Q: What does DFT-LDA give for Li and Sc co-doped wurtzite ZnO (4.17% and 4.17% of cation sites, respectively) (fully relaxed, one Zn<sub>44</sub>Li<sub>2</sub>Sc<sub>2</sub>O<sub>48</sub> SQS, uniform switching through the layered hexagonal (P6_3/mmc) structure) (remark: the same calculation in r2SCAN+rVV10 missed its lab check; real films switch at far lower fields)?
A: The intrinsic coercive field from the maximum slope of the switching path, forward is 15.3 MV/cm and the intrinsic coercive field from max. dE/dP along the path, backward switching is 14.7 MV/cm.

Task: estimate the r2SCAN+rVV10 result for the band of the bend of CH bonded to two C and three Mo (mixed with the C-C stretch of C bonded to three C and Mo; the 4th highest in wavenumber of 4 such; one mode per cell) at the reacting site after the step Pt(MeCp)Me3 → Pt(MeCp)Me2* + Me* on pristine Mo(110) slab (cell area 1.1 nm²) (remark: other bonds also changed, which the equation doesn't show; the product may have lower forms).
Answer: contribution of the assigned motion to the band 39 %

Task: estimate the r2SCAN+rVV10//rev-vdW-DF2 result for the reaction Ir(cod)(Cp)* → Ir(cyclo[CCH2CH2CHCHCH2CH2CH])(Cp)* + H* on Ir(211) precovered with 1.6 (Cp) per nm² (1.82 nm² cell, cod: 1,5-cyclooctadiene) (remark: the same calculation in rev-vdW-DF2 missed its lab check on clean surfaces' barriers; the barrier may be far too high, as the path may not begin at the reactant's lowest pose; the clean surface was searched harder than the layer).
Answer: coverage-induced shift of the transition-state energy from its clean-surface value, both relative to the gas phase 0.70 eV

Q: What does PBEsol on HSE06 geometries give for interstitial H (charge +1; 6.2 Å into the amorphous In3GaZn2O8 from the interface; nearest its centre are H at 0.0 Å, O at 1.0 Å and O at 1.4 Å) in a stack of all-amorphous HfO<sub>2</sub>-on-In<sub>3</sub>GaZn<sub>2</sub>O<sub>8</sub> stack (remark: atoms' shifts narrowly missed their lab check; one small model of the interface)?
A: The initial-state O 1s BE with the defect minus that without it, for one atom 1.0 Å from the defect center is 0.60 eV, the initial-state O 1s BE with the defect minus that without it, for one atom 1.4 Å from the defect center is 0.21 eV, the initial-state In 3d BE with the defect minus that without it, for one atom 2.4 Å from the defect center is 0.36 eV, the initial-state Ga 2p BE with the defect minus that without it, for one atom 2.5 Å from the defect center is 0.30 eV, the initial-state In 3d BE with the defect minus that without it, for one atom 2.5 Å from the defect center is 0.18 eV and the initial-state Zn 2p BE with the defect minus that without it, for one atom 2.7 Å from the defect center is 0.09 eV.

Task: estimate the r2SCAN meta-GGA result for an O atom (bonded to 1 In and 3 Zn; 3.70 Å from the defect) at interstitial H (charge +1; as a hydroxyl; nearest metals Ga at 2.5 Å, Zn at 2.6 Å, In at 3.0 Å, Zn at 3.0 Å and Zn at 3.1 Å) in a-In–Ga–Zn–O with cation ratio In:Ga:Zn = 1:3:6 (remark: not checked against measurements; a learned potential made the glass; without the cell's charged background, about 0.2 eV higher per unit of positive charge; with the core hole its sign may differ).
Answer: initial-state O 1s binding energy relative to the average for oxygen in the defect-free film 0.10 eV and defect-induced initial-state shift in the O 1s binding energy of the same atom 0.11 eV

Q: What does PBEsol on r2SCAN geometries give for K on Al's site in PtAl2 (Fm-3m) (rich limits set by the pure elements or spontaneous vacancies, ignoring other compounds) (remark: not checked against measurements)?
A: The K impurity formation energy in the Pt-rich limit, referenced to bulk K is 2.43 eV and the K impurity formation energy in the Al-rich limit, referenced to bulk K is 3.73 eV.

Task: estimate the r2SCAN on r2SCAN+rVV10 geometries result for a C atom (in C4H13HfN2O; bonded to 3 H and N; one of 4 alike) of the adsorbed product of the step O-Hf(NMe2)3* + H2O → O-Hf(NMe2)2(OH)* + HNMe2 (earlier: Hf(NMe2)4 binds at O-H and loses NMe2 as HNMe2) on hydroxylated hexagonal La<sub>2</sub>O<sub>3</sub>(0001) surface at a coverage of 10.0 OH nm⁻² (adsorbed at an areal density of 0.83/nm²) (remark: one of several forms of this termination; the surface is metastable, as it has a lower form; the product may have lower forms; a little less sure, as it converged slowly).
Answer: QTAIM charge of C in the presence of the core hole, including the hole's charge -0.76 e and Bader electrons gained by the adsorbate upon core-hole creation (overestimates the charge transfer) 0.12

Task: estimate the RPBE//r2SCAN+rVV10 result for the reaction Cl* + H* → HCl (ligand's removal by adsorbed hydrogen; following HCl → Cl* + H*) on bare Ta(110) (1.23 nm² cell) (remark: not checked against measurements; no saddle was found).
Answer: activation barrier 2.87 eV

Task: estimate the r2SCAN meta-GGA result for antisite Si on the C sublattice complexed with F incorporated on the C sublattice (Si<sub>C</sub>–F<sub>C</sub>) in 4H-carborundum (P6<sub>3</sub>mc) (4H structure, charge state +1, at the carbon site coordinated by 4 silicon atoms at 1.89 Å) (remark: such values missed their lab check; the frozen core may make Si's shifts 10 to 20% too large).
Answer: initial-state ΔBE(Si 2p) vs. defect-free crystal (single atom at r = 1.5 Å from defect center) -2.06 eV, initial-state ΔBE(Si 2p) vs. defect-free crystal (single atom at r = 1.9 Å from defect center) -0.22 eV, ΔE<sub>B</sub>(Si 2p) relative to the perfect crystal (initial state, mean of 2 atoms 2.4 Å from the defect centre) 1.50 eV, ΔE<sub>B</sub>(Si 2p) relative to the perfect crystal (initial state, mean of 2 atoms 2.5 Å from the defect centre) -0.15 eV, initial-state ΔBE(Si 2p) vs. defect-free crystal (single atom at r = 2.9 Å from defect center) 0.51 eV and initial-state ΔBE(Si 2p) vs. defect-free crystal (single atom at r = 3.3 Å from defect center) 0.40 eV

Task: estimate the ωB97M-V//ωB97X-D3(BJ) result for the gas-phase reaction of Al(CH<sub>3</sub>CH(CH<sub>3</sub>)O)(CH<sub>3</sub>)<sub>2</sub> with PH<sub>3</sub> to form Al(CH<sub>3</sub>CH(CH<sub>3</sub>)O)(CH<sub>3</sub>)(PH<sub>2</sub>) and CH<sub>4</sub>.
Answer: Eckart tunneling correction factor for the highest transition state at 100 °C 3.8, Eckart tunneling correction factor for the highest transition state at 200 °C 2.1, Eckart tunneling correction factor for the highest transition state at 300 °C 1.6 and Eckart tunneling correction factor for the highest transition state at 400 °C 1.4

Task: estimate the HSE06 on r2SCAN geometries result for a Ga atom (bonded to 5 O; 3.95 Å from the defect) at an O vacancy holding one H (charge +1; as H on metal; the missing O was bonded to 1 In and 2 Ga; nearest metals Ga at 1.8 Å, Ga at 2.2 Å, In at 3.3 Å, In at 3.4 Å and Ga at 3.5 Å) in a-In–Ga–Zn–O with cation ratio In:Ga:Zn = 1:2:1 (remark: such values missed their lab check; a learned potential made the glass).
Answer: ⁷¹Ga NMR quadrupolar coupling parameter C_Q 18.1 MHz

Task: estimate the HSE06 hybrid DFT result for interstitial Pt (Pt<sub>i</sub>) in wurtzite beryllium monoxide (remark: a lower state may be missing; this method missed its lab check on levels).
Answer: ZPL position for electron capture by a center of charge +1 6.07 eV, lattice relaxation energy for electron capture by the +1 charge state 1.18 eV, mean phonon energy E<sub>ph</sub> for capture of an electron by the +1 charge state 102 meV, lower limit on the Huang–Rhys factor for electron capture by a center of charge +1 11.6, classical barrier for nonradiative electron capture in the +1 charge state 5.09 eV and emission peak energy for radiative electron capture in charge state +1 4.90 eV

Task: estimate the ωB97M-V//r2SCAN+rVV10 result for the reaction NH3(g) + CH3* → NH2* + CH4(g) (exchange with a surface group; the molecule's H atom bonds to the surface group's C atom, and the rest of the molecule stays on the surface) at a surface Ga atom on GaN(10-10), otherwise clean, with a single Al in the closest top site of the same kind not bonded to the site (neighbouring N site occupied by H, cell area 1.32 nm²) (remark: not checked against measurements).
Answer: E<sub>a</sub> from the adsorbed state 1.72 eV, transition-state energy relative to the separated reactants -0.26 eV and reverse activation energy from the adsorbed products 0.38 eV

Task: estimate the HSE06 hybrid DFT result for the V_GaH_2 complex near the Al<sub>2</sub>O<sub>3</sub>/GaN(0001) interface (3.4 Å deep in GaN, interface 1, Ga-face (0001) GaN/Al<sub>2</sub>O<sub>3</sub>) (remark: one site in one model).
Answer: net magnetic moment (spin only) in charge state +3 2 μB and largest Hirshfeld-projected spin on any one atom, an N atom, charge state +3 0.97 μB

Task: estimate the r2SCAN ΔSCF result for a missing B atom complexed with C incorporated on the B sublattice (v<sub>B</sub>–C<sub>B</sub>) in h-boron nitride (at the measured lattice, charge -2, atom: C with 3 N at 1.28 to 1.43 Å, part of the defect) (remark: such values missed their lab check; less sure, as charge may have moved towards the hole).
Answer: C 1s core-level shift with respect to C_N in the -1 charge state 6.41 eV and C 1s XPS shift due to final-state effects (referenced to carbon substituting for nitrogen in the -1 charge state) 0.19 eV

Task: estimate the rev-vdW-DF2 result for the reaction Al(C<sub>2</sub>H<sub>5</sub>)<sub>3</sub>* → Al(C<sub>2</sub>H<sub>5</sub>)<sub>2</sub>* + C<sub>2</sub>H<sub>5</sub>* on Al/Sc-terminated Al<sub>3</sub>Sc(111) precovered with 5.2 I per nm² (surface cell area 1.16 nm²) (remark: this method missed its lab check on clean surfaces' barriers; the saddle has no imaginary mode on a rigid slab).
Answer: intrinsic activation energy of the surface step, from the adsorbed reactant 0.43 eV

Task: estimate the HSE06 hybrid DFT result for an H interstitial near the interface of pseudomorphic Al<sub>0.5</sub>Ga<sub>0.5</sub>N with GaN(0001) (in the GaN layer, 2.7 Å from its Ga-polar (0001) boundary with Al<sub>0.5</sub>Ga<sub>0.5</sub>N (interface 1), +1 state bonded to 1 N, -1 state to 3 Ga) (remark: one site in one model; one charge is only metastable; its depth differs with its charge; this method missed its lab check; includes rebonding).
Answer: vertical charge transition level above the GaN VBM (charge 0 → +1) 0.02 eV, energy gained by relaxing the defect in charge state +1 from the geometry of charge state 0 3.75 eV and ΔQ = (Σ m<sub>i</sub> ΔR_i²)^½ between charge states +1 and 0 7.4 amu^½ Å

Task: estimate the r2SCAN meta-GGA result for Sb on Si's site next to interstitial O in zinc-blende SiGe (F-43m) (an ordered alloy, charge -1, Cs symmetry, local vibrational mode: the 7th highest of 8, in a phonon gap).
Answer: mode kinetic energy fraction on the defect O 0.28, fraction of the mode's kinetic energy on a Si atom 1.75 Å from the defect's O atom (larger fraction of 2 such atoms) 0.22, fraction of the mode's kinetic energy on a Si atom 1.75 Å from the defect's O atom (smaller fraction of 2 such atoms) 0.22, kinetic energy distribution (KED) fraction for one germanium atom in the vicinity of the defect 0.11 and angle between ⟨100⟩ and the displacement of the defect O atom 15 deg

Q: What does HSE06 at r2SCAN's lattice give for a missing As atom complexed with Be incorporated on the Al sublattice (v<sub>As</sub>–Be<sub>Al</sub>) in zinc-blende aluminium arsenide (charge state -1, Cs symmetry)?
A: The average distance between the defect Be and its 3 neighbouring As atoms in a supercell of 64 lattice sites sampled at a single k-point is 2.220 Å.

Task: estimate the r2SCAN+rVV10 result for interstitial hydrogen close to the interface of a-SiO<sub>2</sub> on 1L MoS<sub>2</sub> (0.4 Å into the monolayer MoS2 from interface 1, bonded to 1 O at charge +1, bonded to 1 S at charge -1, Fermi level at the VBM of monolayer MoS2, against H2 molecules) (remark: one site in one model; not checked against measurements).
Answer: defect formation energy in charge state 0 1.51 eV and defect formation energy in charge state -1 3.12 eV

Q: What does RPBE//r2SCAN+rVV10 give for the reaction O-H* + WF6 → O-WF5* + HF (first ligand exchange) on hydroxylated rutile SnO<sub>2</sub>(110) with 4.7 terminal OH and 4.7 μ-OH per nm² (1.29 nm² surface cell) (remark: not checked against measurements; sensitive to the slab's thickness)?
A: The energy of reaction between isolated reactants and isolated products is 0.52 eV, the best-site reaction energy including product desorption, from separated reactants to separated products (best of the sites found) is 0.20 eV, the energy of reaction from isolated reactants to adsorbed products, before any product desorbs is 0.25 eV and the E<sub>des</sub> of the gaseous product is 0.27 eV.

Q: What does optB88-vdW//rev-vdW-DF2 give for HCl dissociation (HCl* → Cl* + H*) on Al/Co-terminated CoAl(110) carrying 7.7 preadsorbed Cl per square nanometre (surface cell area 0.91 nm²) (remark: not checked against measurements)?
A: The energy of reaction with all species adsorbed separately is -1.18 eV.

Task: estimate the RPBE//r2SCAN+rVV10 result for the reaction Ca* + 2 F* + H(Me2amd)(g) → Ca vacancy + CaF(Me2amd)(g) + HF(g) (Me2amd = N,N'-dimethylacetamidinate) at a top Ca atom (originally bonded to 7 F) on CaF<sub>2</sub>(111) surface (1.52 nm² surface cell) (remark: r2SCAN+rVV10 missed its lab check on which materials etch).
Answer: overall reaction energy per atom removed 5.13 eV

Q: What does r2SCAN meta-GGA give for O_i in a-Ga-Zn-O (Ga:Zn = 1:1) (averaged over sites) (remark: a learned potential made the glass; not checked against measurements, and a related check on crystals missed; the RPA puts such levels lower in energy)?
A: The (0/-2) level's depth below the conduction band minimum is 1.22 eV.

Q: What does r2SCAN with half a core hole give for an O atom (neighbours Ga at 1.83 Å (which has 4 O), Zn at 1.88 Å (3 O), Zn at 1.90 Å (3 O); 3.28 Å from the defect) at an O vacancy (charge 0; the missing O was bonded to 1 In and 2 Zn; nearest metals In at 1.7 Å, Zn at 1.7 Å, Zn at 2.9 Å, Ga at 3.1 Å and Ga at 3.3 Å) in amorphous InGaZnO4 of low density (5.24 g/cm³) (1 eV broadening, energy scale calibrated to ZnO's measured peak) (remark: such values missed their lab check; a learned potential made the glass)?
A: The O K-edge absorption threshold (taken at a cross-section of 0.25 Mb) is 532.61 eV, the centroid energy of the O K-edge absorption spectrum between 528 and 548 eV is 538.95 eV, the energy position of peak 1 of 3 in the O K-edge X-ray absorption near-edge structure is 534.5 eV, the hν at the 2nd of 3 O K-edge absorption maxima is 536.7 eV and the O K-edge photoabsorption peak location (no. 3 of 3) is 539.3 eV.

Task: estimate the r2SCAN meta-GGA result for an In atom (bonded to 5 O; to 6 O without the defect; 2.89 Å from the defect) at interstitial H (charge -1; as a hydroxyl; nearest metals Ga at 2.5 Å, Ga at 2.6 Å, Ga at 2.6 Å, In at 2.8 Å and In at 2.8 Å) in a-In–Ga–Zn–O with cation ratio In:Ga:Zn = 3:2:1 (remark: such values missed their lab check, which had only other elements; a learned potential made the glass; it may ionize in a larger cell; metals trap two of the electrons, and in HSE06 such forms are almost never as stable as charge +1; includes a lasting rearrangement of the glass).
Answer: indium-115 quadrupolar coupling C_Q 174 MHz and EFG tensor asymmetry 0.69

Task: estimate the HSE06 hybrid DFT result for a missing Al atom complexed with Ga incorporated on the Al sublattice (v<sub>Al</sub>–Ga<sub>Al</sub>) in α-aluminum(III) oxide (charge -2, spin 1/2, about C1 symmetry, nucleus: Al with 6 O at 1.90 to 1.94 Å, part of the defect, 3.79 Å from the atom with the most spin).
Answer: ²⁷Al quadrupolar coupling constant 3.97 MHz, asymmetry parameter of the electric-field-gradient (EFG) tensor 0.35 and spin-up minus spin-down electron count in the atom's Voronoi cell 0.000 electrons

Task: estimate the DFT-LDA result for polar orthorhombic (Pca21) HfO2 with uncompensated vacancies on 3.12% of the O sites ((001) film at -2% biaxial strain, Hf32O62 cell, uniform polarization reversal with the polar and spacer layers swapping roles) (remark: not checked against measurements).
Answer: activation barrier for ferroelectric switching 74.6 meV per formula unit, ΔE(reversed − initial), same dopant site occupancy 8.2 meV per formula unit and ½ΔP on switching, c-axis component 62.9 μC/cm2

Q: What does BEEF-vdW on rev-vdW-DF2 geometries give for an ordered monolayer of the thiol C2H6S (R-SH → RS* + H*, R = ethyl, H* on a surface anion) on clean wurtzite ZnO(10-10) (remark: this kind of calculation missed its lab check)?
A: The packing density with the lowest energy per molecule among 2.98, 3.98 and 4.47 is 2.98 molecules/nm².

Q: What does DFT (PBEsol) give for the band of the O-H stretch of hydrogen-bonded OH bonded to Si (the lower in wavenumber of 2 such; one mode per cell) at the reacting site after the step O-H* + SiMe3(NMe2) → O-SiMe3* + HNMe2 on α-quartz SiO<sub>2</sub>(0001) with 9.7 geminal silanols per nm² (cell area 1.4 nm²) (remark: the product may have lower forms)?
A: The mean bond distance of the stretching bonds is 1.009 Å.

Task: estimate the r2SCAN meta-GGA result for a free-standing 1.75 nm thick (110) film of HfN (Fm-3m) (11 atomic layers) (remark: magnetic here, unlike the bulk, perhaps spuriously).
Answer: relaxed interlayer spacing d_1,2 (layers numbered from the top) 1.448 Å, relaxed interlayer spacing d_2,3 (layers numbered from the top) 1.658 Å and relaxed interlayer spacing d_3,4 (layers numbered from the top) 1.608 Å

Task: estimate the DFT (PBEsol) result for the band of the O-H stretch of hydrogen-bonded OH bonded to two Hf (one mode per cell) at the reacting site before the step O-H* + RuCp2 → O-Ru(C5H5)* + CpH on hydroxylated m-HfO<sub>2</sub>(-111) surface (OH coverage: 2.3 nm⁻² terminal, 2.3 nm⁻² bridging) (cell area 1.3 nm²) (remark: not checked against measurements; rough, from few k-points).
Answer: I<sub>IR</sub> per cell (in-plane, x + y) 2400 km/mol